{"compound": "thermal ALD of MoSi2 on Mo/Si-terminated tetragonal MoSi2(110) from MoO2Cl2, then SiH2I2", "system": "doses: 10 Pa for 2 s then 100 Pa for 10 s, with 5 s purges", "method": "a mean-field microkinetic model on RPBE//rev-vdW-DF2 (worse than guessing on published processes)", "remark": "this model missed its lab check; some by-products' volatility is assumed; no growth of MoSi2, with solid SiO2 favoured; that may be false, as this functional puts deposition too far uphill", "net number of Mo atoms deposited per unit area per cycle at 100 °C [atoms/nm²]": 0.00, "net number of Si atoms deposited per unit area per cycle at 100 °C [atoms/nm²]": 0.00, "net number of Mo atoms deposited per unit area per cycle at 200 °C [atoms/nm²]": 0.023, "net number of Si atoms deposited per unit area per cycle at 200 °C [atoms/nm²]": 0.045}
{"compound": "Mo(N(CH3)2)4/SiH4 thermal ALD process for Mo on Mo(111)", "system": "doses: 10 Pa for 2 s then 100 Pa for 10 s, with 5 s purges", "method": "a mean-field microkinetic model on RPBE//rev-vdW-DF2 (worse than guessing on published processes)", "remark": "this model missed its lab check; the model has no sink for the precursor's carbon, so any that stays limits growth; saturation is unsure, as dense layers rebuild the surface; no growth of Mo, with solid MoSi2 favoured; that may be false, as this functional puts deposition too far uphill", "net number of Mo atoms deposited per unit area per cycle at 100 °C [atoms/nm²]": 0.00, "net number of Mo atoms deposited per unit area per cycle at 200 °C [atoms/nm²]": 0.00, "net number of Mo atoms deposited per unit area per cycle at 300 °C [atoms/nm²]": 0.00, "net number of Mo atoms deposited per unit area per cycle at 400 °C [atoms/nm²]": 0.00}
{"compound": "three-pulse thermal ALD process for Mo5Si3 with MoF5 first, SiCl4 second and H2 third on Si-terminated Mo5Si3(110)", "system": "doses: 10 Pa for 2 s then 100 Pa for 10 s then 100 Pa for 10 s, with 5 s purges", "method": "a mean-field microkinetic model on r²SCAN+rVV10//rev-vdW-DF2 (worse than guessing on published processes)", "remark": "this model missed its lab check; growth from the precursor alone may be false; saturation is unsure, as dense layers rebuild the surface; no growth of Mo5Si3; that may be false, as this functional puts deposition too far uphill; a gap in growth may be false, as a full layer can jam in the model", "net number of Mo atoms deposited per unit area per cycle at 300 °C [atoms/nm²]": 0.00, "net number of Si atoms deposited per unit area per cycle at 300 °C [atoms/nm²]": 0.00, "net number of Mo atoms deposited per unit area per cycle at 400 °C [atoms/nm²]": 0.00, "net number of Si atoms deposited per unit area per cycle at 400 °C [atoms/nm²]": 0.00}